Calculated properties

Cu2MgSiSe3Te (010) surface (Cm), 12.2 Å slab | DFT (PBEsol) | γ_surf: 0.55 J/m^2
Al6Cu2CoRu (11-20) surface (P3m1), 6.1 Å slab | WC (remark: doubtful: it includes the strain energy of another functional's geometry) | γ_surf: 1.83 J/m^2
Al2FeMn (100) surface (I-4m2), 3.6 Å slab | DFT-LDA (remark: doubtful: it includes the strain energy of another functional's geometry) | γ_surf: 2.06 J/m^2
AuCo8 (001) surface (I4/mmm), 5.3 Å slab | hybrid DFT (HSE06) (remark: doubtful: it includes the strain energy of another functional's geometry) | γ_surf: 1.50 J/m^2
Cd3Mg2STe4 (11-20) surface (R3m), 8.9 Å slab | PET-MAD-S 1.6 (machine-learned potential) | γ_surf: 0.28 J/m^2
Ra2Si (111) surface (Fm-3m), 9.3 Å slab | DFT (PBEsol) | γ_surf: 0.33 J/m^2
Fe4Mn (010) surface (Fmmm), 7.8 Å slab | DFT (PBEsol) (remark: doubtful) | γ_surf: 2.86 J/m^2
YFeIrSi2 (I-4m2), (100) surface, 4.0 Å film | DFT (PBEsol) | γ_surf: 2.29 J/m^2
AlYMgGe2 (11-20) surface (P3m1), 8.5 Å slab | hybrid DFT (HSE06) (remark: doubtful: it includes the strain energy of another functional's geometry) | γ_surf: 1.04 J/m^2
Pt3Pd (P63/mmc), (10-10) surface, 9.4 Å film | r²SCAN+D3(BJ)-ATM | γ_surf: 1.56 J/m^2
NiEuGe3 (100) surface (I4mm), 6.4 Å slab | DFT (r2SCAN) | γ_surf: 0.90 J/m^2
SnNi2Zr (10-10) surface (P63/mmc), 11.0 Å slab | PET-OMat-S (machine-learned potential) | γ_surf: 1.90 J/m^2
Ir4TiSc3 (110) surface (P4/mmm), 8.7 Å slab | r²SCAN+SOC (remark: doubtful: it includes the strain energy of another functional's geometry) | γ_surf: 2.03 J/m^2
Pd6Sb2P (10-10) surface (P-62m), 18.0 Å slab | SCAN+rVV10 (remark: doubtful: it includes the strain energy of another functional's geometry) | γ_surf: 0.94 J/m^2
Ag2BaGeS4 (001) surface (I222), 11.9 Å slab | hybrid DFT (HSE06) | γ_surf: 0.27 J/m^2
half-Heusler ZrPdGe (F-43m), (110) surface, 6.5 Å film | LAK (remark: doubtful: it includes the strain energy of another functional's geometry) | γ_surf: 1.80 J/m^2
CoPd2 (C2/m), (100) surface, 19.4 Å film | PET-OMat-S (machine-learned potential) | γ_surf: 1.85 J/m^2
NiCu2AsS4 (100) surface (I-42m), 7.8 Å slab | hybrid DFT (HSE06) (remark: doubtful: it includes the strain energy of another functional's geometry) | γ_surf: 0.32 J/m^2
Cu2Pt3 (10-11) surface (R-3m), 9.4 Å slab | MEAM (force field) | γ_surf: 1.80 J/m^2
Co2RhSc3Ge3 (010) surface (Amm2), 5.5 Å slab | HISS (remark: doubtful: it includes the strain energy of another functional's geometry) | γ_surf: 1.33 J/m^2
Al5Ni4Ru (110) surface (P4/m), 13.6 Å slab | DFT (r2SCAN) (remark: doubtful: it includes the strain energy of another functional's geometry) | γ_surf: 2.24 J/m^2
BaCaCdAsBi (100) surface (Cmc21), 4.6 Å slab | DFT (r2SCAN) | γ_surf: 0.61 J/m^2
RhZrMg (001) surface (Pnma), 8.2 Å slab | PET-MAD-S 1.6 (machine-learned potential) | γ_surf: 1.86 J/m^2
In3Se2S2 (110) surface (C2/m), 7.4 Å slab | DFT (PBEsol) | γ_surf: 0.52 J/m^2